DFT results

r²SCAN run on Fe8Co2Si (space group C2/m) finished: shear modulus = 87 GPa, tensile modulus = 226 GPa
r2SCANh, of the electrons alone, at long wavelengths run on Na2ZnSiO4 (space group Pc) finished: birefringence magnitude = 0.019, RI = 1.599
optB86b-vdW run on Bi3AsTe6 (space group R3m) finished: calculated smallest direct band-gap energy Eg,dir = 0.18 eV
strained cells' stresses (r2SCAN+rVV10) run on Zn3Te2Se (space group Cc) finished: longitudinal modulus CL as entered in AMSET = 92 GPa
r²SCAN run on (100)-oriented A15 Nb3Te surface finished: work function Φ = 3.75 eV
HSE06 run on ordered BeTe0.5Se0.5 (space group I-42d) finished: calculated bandgap energy = 2.95 eV
r²SCAN run on La11V4O26 (space group P-1) finished: shear modulus = 41 GPa, tensile modulus = 106 GPa
r²SCAN run on Ti3B4 (space group Immm) finished: magnetic moment = 0.00 μB per atom
Boltzmann equation in r2SCAN run on LiRhGeO4 (space group Imma) finished: Wigner coherence term as a fraction of the total lattice thermal conductivity at 300 K (r2SCAN, Boltzmann transport) = 1.13 %, anisotropy factor κ_lat(max)/κ_lat(min) at T = 300 K from the BTE with the r2SCAN meta-GGA = 1.06, r2SCAN BTE phonon thermal conductivity κph in the direction of poorest heat conduction at 300 K = 28.08 W/(m K), r2SCAN Boltzmann-equation mean phonon linewidth relative to frequency at 300 K = 0.79 %, orientationally averaged κ_lat at 300 K from r2SCAN = 29.0 W/(m K)
the bands' velocities (r2SCAN, with PBEsol's spin-orbit correction) run on NbW7 (space group P4/mmm) finished: plasma energy ħω_p (r2SCAN) = 5.78 eV
HSE06 run on Cu2GaAlO4 (space group P-3m1) finished: κph(300 K) along a from HSE06 Boltzmann transport calculations = 31.03 W/(m K), lattice contribution to the thermal conductivity along b at 300 K (Boltzmann transport, HSE06 hybrid functional) = 31.03 W/(m K), lattice part of the thermal conductivity parallel to c at 300 K (Boltzmann transport theory, HSE06 hybrid DFT) = 51.96 W/(m K), phonon MFP at 50% of cumulative κL at 300 K from the HSE06 Boltzmann transport equation = 141.7 nm, average isotopically pure lattice thermal conductivity at 300 K (BTE, HSE06) = 38.66 W/(m K), 4ph share of the total scattering rate of heat-carrying phonons at 300 K (HSE06 phonon BTE) = 6.9 %
r²SCAN run on Cd3BeSe4 (space group I-42m) finished: highest piezoelectric coupling k² for thickness-longitudinal vibration = 0.3 %, maximum longitudinal piezoelectric strain coefficient = 2.7 pC/N, piezoelectric coefficient e33 along the direction of its maximum = 0.16 C/m2, largest thin-film transverse piezoelectric coefficient e31,f = 0.15 C/m2, g33,max = 30.4 mV m/N, maximum piezoelectric energy-harvesting FOM (e31,f)²/(ε_0ε_r) = 0.3 GPa